Computed values

| crystal | symmetry | method | result |
|---|---|---|---|
| Sc2PoS2 | Immm | r2SCAN+rVV10 | density 4.71 g/cm³; cohesive energy 5.22 eV/atom |
| Pd2Mg9La | I41/amd | r²SCAN | density 3.67 g/cm³; energy above competing phases 27 meV/atom; cohesive energy 2.61 eV/atom; states at Fermi level 0.61 per eV per atom |
| LaAuSn | F-43m | r²SCAN | density 8.93 g/cm³; energy above competing phases -77 meV/atom; cohesive energy 4.49 eV/atom |
| SnBa2 | Fm-3m | r2SCAN+rVV10 | density 4.46 g/cm³; energy above competing phases 65 meV/atom; cohesive energy 3.36 eV/atom |
| ordered SnTe0.2S0.8 | Cc | r²SCAN | density 5.07 g/cm³; energy above competing phases 27 meV/atom; cohesive energy 3.45 eV/atom |
| Ba2Cs2SbP | Cmm2 | r2SCAN+rVV10 | density 4.12 g/cm³; energy above competing phases 61 meV/atom; cohesive energy 2.97 eV/atom |
| BeSi3B21P3 | Pm | r²SCAN | density 2.54 g/cm³; energy above competing phases 84 meV/atom; cohesive energy 5.82 eV/atom |
| Nb4CaSr2O8Te | P21/m | r²SCAN | density 5.73 g/cm³; energy above competing phases 36 meV/atom; cohesive energy 6.29 eV/atom |
| AgRh2Ir3Sb4Te8 | P-3 | r2SCAN+rVV10 | density 9.61 g/cm³; energy above competing phases 46 meV/atom; cohesive energy 4.21 eV/atom; states at Fermi level 0.11 per eV per atom |
| RhLi2 | P63/mmc | r²SCAN | density 4.45 g/cm³; energy above competing phases 47 meV/atom; cohesive energy 2.97 eV/atom; states at Fermi level 0.57 per eV per atom |
| CuAu-ordered InGaP2 | P-4m2 | r²SCAN | density 4.47 g/cm³; energy above competing phases 28 meV/atom; cohesive energy 3.43 eV/atom |
| Mg12Ca7Li2P12S2 | P3m1 | HSE06 | density 2.29 g/cm³; energy above competing phases 12 meV/atom |
| IrSn | P-62m | r²SCAN | density 12.99 g/cm³; energy above competing phases 16 meV/atom; cohesive energy 5.43 eV/atom; states at Fermi level 0.19 per eV per atom |
| Mg2AuGa8 | P4/mmm | r²SCAN | density 6.66 g/cm³; energy above competing phases 119 meV/atom; cohesive energy 2.73 eV/atom; states at Fermi level 0.39 per eV per atom |
| ReTl3O6 | P-1 | r²SCAN | density 7.76 g/cm³; energy above competing phases 77 meV/atom; cohesive energy 4.30 eV/atom |
| Sc4Se3S2 | R-3m | r2SCAN+rVV10 | density 4.19 g/cm³; energy above competing phases 116 meV/atom; cohesive energy 5.41 eV/atom; states at Fermi level 0.38 per eV per atom |